Simulation summary

* vacancy-containing Mo Σ7(123) boundary (compressed-site atom removed, cell repeated 2 times): DFT-r2SCAN segregation energy per defect -1.54 eV, boundary energy 2.66 J/m², excess volume 0.358 Å, specific resistance 0.9323 fΩ m²
* Σ3(111) grain boundary in Mo with O in hole 1 and S in hole 3 and its roomy atom taken out and S for its tight atom: DFT-r2SCAN segregation energy per defect -1.96 eV, boundary energy -2.42 J/m², excess volume 2.78 Å
* Ru (20-21) grain boundary with O at interstitial site 1, B at interstitial site 3 and substitutional O at the loose site: r²SCAN (our DFT code, relaxing) segregation energy per defect -1.44 eV, excess volume 1.18 Å, specific resistance 1.150 fΩ m²
* Σ5(310) grain boundary in Cu, second form, with its tight atom taken out, in a 2-fold cell: PET-MAD (a learned potential) segregation energy per defect -1.88 eV, boundary energy 1.01 J/m², excess volume 0.219 Å
* Σ13(320) grain boundary in Cu with S for its roomy atom, in a 2-fold cell: PET-MAD (a learned potential) segregation energy per defect -0.293 eV, boundary energy 0.731 J/m², excess volume 0.615 Å
* a Σ7(123) grain boundary in W with S in hole 1: PET-MAD (a learned potential) segregation energy per defect -3.48 eV, excess volume 0.723 Å
* 4× Cu Σ5(210) grain-boundary supercell with O inserted interstitially at site 1: PET-MAD (a learned potential) segregation energy per defect -0.973 eV, excess volume 0.404 Å
* Ru(10-11) GB with one O_Ru at the expanded site and another at the compressed site: PET-MAD (a learned potential) segregation energy per defect -1.67 eV, boundary energy -3.66 J/m², excess volume 1.17 Å
* Σ3(112) grain boundary in Mo with C at interstitial site 1 and S at interstitial site 2, in a 2-fold supercell: PET-MAD (a learned potential) segregation energy per defect -0.61 eV, boundary energy -0.217 J/m², excess volume 0.870 Å
* Σ = 5 (310) molybdenum grain boundary modeled in a 2-fold cell with sulfur segregated to the spacious substitutional site: DFT-r2SCAN segregation energy per defect -1.85 eV, boundary energy 0.891 J/m², excess volume 0.673 Å, specific resistance 0.9738 fΩ m²
* Σ7 twist (111) grain boundary in Cu with C in hole 1 and C in hole 2: PET-MAD (a learned potential) segregation energy per defect -0.111 eV, boundary energy 0.278 J/m², excess volume 0.383 Å
* Σ5(310) Mo grain boundary with C at interstitial sites 1 and 2 (2-fold supercell): DFT-r2SCAN segregation energy per defect -2.04 eV, boundary energy -0.236 J/m², excess volume 0.596 Å
* P-doped Co Σ11(113) grain boundary (substitution at the loose site): PET-OMATPES (a learned potential) segregation energy per defect -0.447 eV, boundary energy -0.119 J/m², excess volume 0.969 Å
* (10-13) Ru grain boundary containing one C atom in each of interstitial voids 1 and 2: PET-MAD (a learned potential) segregation energy per defect -0.393 eV, boundary energy 0.0571 J/m², excess volume 0.464 Å
* a (10-11) grain boundary in Ru with S for its roomy atom: DFT-r2SCAN segregation energy per defect -0.562 eV, boundary energy -0.112 J/m², excess volume 1.21 Å, specific resistance 0.5858 fΩ m²
* Σ5(310) grain boundary in molybdenum with phosphorus replacing the host atom at the small-volume site: PET-MAD (a learned potential) segregation energy per defect -2.08 eV, excess volume 0.772 Å
* Cl-doped Ir Σ11(113) grain boundary (substitution at the loose site): PET-MAD (a learned potential) segregation energy per defect -2.08 eV, boundary energy -2.25 J/m², excess volume 2.89 Å
* (20-23) grain boundary in Ru with interstitial Cl at site 2: PET-MAD (a learned potential) segregation energy per defect -0.658 eV, boundary energy 1.18 J/m², excess volume 0.722 Å
* H-decorated Σ11(113) Ir GB (interstitial positions 1 and 2 occupied): LDA (Quantum ESPRESSO, on a learned potential's structure) segregation energy per defect -0.235 eV, boundary energy 0.0296 J/m²
* (10-13) grain boundary in Ru with C in hole 1 and S in hole 2 and S for its roomy atom, in a 2-fold cell: PET-MAD (a learned potential) segregation energy per defect -0.501 eV, excess volume 0.779 Å
* Σ9(114) coincidence-site-lattice boundary in cobalt hosting sulfur in interstitial cavity no. 1: PET-OMATPES (a learned potential) segregation energy per defect -0.724 eV, boundary energy 0.676 J/m², excess volume 0.534 Å
* Σ17(410) Mo grain boundary doped interstitially with O at position 1: PET-MAD (a learned potential) segregation energy per defect -3.04 eV, boundary energy 0.66 J/m², excess volume 0.314 Å
* Σ9(114) coincidence-site-lattice boundary in tungsten hosting carbon in interstitial cavity no. 3: PET-MAD (a learned potential) segregation energy per defect -2.48 eV, excess volume 0.434 Å
* Co Σ5(310) GB model 2 with H_i at site 1 and B_i at site 3: PET-OMATPES (a learned potential) segregation energy per defect -1.10 eV, boundary energy -0.0301 J/m², excess volume 0.479 Å
* C–S co-doped Σ13(320) boundary of copper in a cell 2 times the base size (C in interstice 1, S in interstice 3, C substituted for Cu at the large-volume site): PET-MAD (a learned potential) segregation energy per defect -0.437 eV, excess volume 0.797 Å
* a Σ3(112) grain boundary in Ir with O in hole 1 and H in hole 3: PET-MAD (a learned potential) segregation energy per defect -0.893 eV, excess volume 0.822 Å
* Σ9(114) grain boundary in Ir with its roomy atom taken out and its tight atom taken out, in a 2-fold cell: PET-MAD (a learned potential) segregation energy per defect -0.342 eV, boundary energy 2.14 J/m², excess volume 0.561 Å
* Σ7 (0001) twist boundary in ruthenium with the atom at its smallest-volume site removed: PET-MAD (a learned potential) segregation energy per defect -0.718 eV, boundary energy 1.64 J/m², excess volume 0.326 Å
* Ir Σ27(115) GB with P segregated to interstitial position 1: r²SCAN (VASP, on a learned potential's structure, coarse mesh) segregation energy per defect -3.05 eV
* Σ5(310) grain boundary in Mo with O at interstitial site 1 and C at interstitial site 2: PET-MAD (a learned potential) segregation energy per defect -2.03 eV, boundary energy -2.50 J/m², excess volume 0.718 Å
* a (11-22) grain boundary in Ru with C in hole 2 and O in hole 3: PET-MAD (a learned potential) segregation energy per defect -0.623 eV, boundary energy -0.306 J/m², excess volume 0.652 Å
* (10-13) grain boundary in Ru, second form, with O for its roomy atom and S for its tight atom: PET-MAD (a learned potential) segregation energy per defect -0.764 eV, boundary energy -0.182 J/m², excess volume 1.24 Å